First-principles data

Crystal, Symmetry, System, Method, Computed band-gap energy [eV]
gallium chromium vanadium oxide (GaCrVO4), Imma, -, r2SCAN+U, 0.76
Mg2Sb2O7, Fd-3m, no spin, r²SCAN, 2.16